Simulation summary

* α-cristobalite SiO2(101) with single silanols (one OH per surface Si) at 4.9 per nm², reaction O-WF5* + GeH4 → O-WHF4* + GeH3F (ligand swap with a co-reactant; following O-H* + WF6 → O-WF5* + HF; the grafted W is bonded to one O of the surface), 1.63 nm² cell: r²SCAN+rVV10 length of the new W-H bond in the product 1.70 Å
* monoclinic ZnGaInO4 (space group P2/m), Ga-site Cr, Ga and Zn ordered in rows, charge 0, spin 3/2, about Cs symmetry, nucleus: In with 6 O at 2.16 to 2.25 Å, 3.67 Å from the atom with the most spin: HSE06 hybrid DFT (remark: the isotropic part lacks core polarization) isotropic ¹¹⁵In hyperfine coupling a 11.2 MHz, axial ¹¹⁵In hyperfine coupling b (A∥ = a + 2b) 0.78 MHz
* Si (space group Fd-3m), ordered substitutional alloy with Pb occupying 1/16 of the Si sites, neutral Si15Pb cell of symmetry F-43m, in tension along [111], other stresses relaxed: r2SCAN meta-GGA volume change (at 1% tensile strain) 0.7 %, volume change (at 2.5% tensile strain) 1.7 %, volume change (at 5% tensile strain) 3.4 %, volume change (at 7.5% tensile strain) 5.2 %, volume change (at 10% tensile strain) 7.1 %, volume change (at 12.5% tensile strain) 9.1 %
* bare W(110), reaction HfCl4 → HfCl3* + Cl* at a full inhibitor layer of butylphosphonic acid (bound by BuPO3H2 → PC4H10O3* + ½ H2; 5.4 per nm²), 1.48 nm² cell, gas at 10 Pa: transition-state theory on rev-vdW-DF2//r²SCAN+rVV10 (remark: not checked against measurements; from a constrained structure, not a true saddle; includes a rearrangement of the surface; the inhibitors move aside, over an unknown barrier; the product can fall back, so it assumes a further step that takes 1 s; the top may be a constrained point on the way into the layer; with estimated vibrations) log10 of the net rate per site in s⁻¹, ignoring competing reactions (150 °C) -20.3, log10 of the net rate per site in s⁻¹, ignoring competing reactions (250 °C) -16.6, log10 of the net rate per site in s⁻¹, ignoring competing reactions (350 °C) -14.2